First-principles data

Hf2ZrSnS8 (P2/m) | DFT-LDA | calculated band gap: 0.0 eV
FePtPd2 (F-43m), on the lattice of FePtNi2 | GGA-PBE | density of states within about 0.2 eV of the Fermi level: 0.836 states/eV per atom | mean Fermi velocity: 3.456 10⁵ m/s | spin polarisation near the Fermi level: -10.70 % | largest spin moment on one atom: 2.810 μB